First-principles data

Q: What does MS-B86bl give for Fe2IrAu (C2/m)?
A: The electronic DOS in a window of about ±0.4 eV centered on the Fermi energy is 0.764 states/eV per atom, the spin polarization near the Fermi level is -36.78 % and the largest local magnetic moment (spin contribution) is 3.123 μB.

Q: What does LDA give for cubic ZnHf (Pm$\bar{3}$m)?
A: The electronic DOS in a window of about ±0.4 eV centered on the Fermi energy is 0.464 states/eV per atom.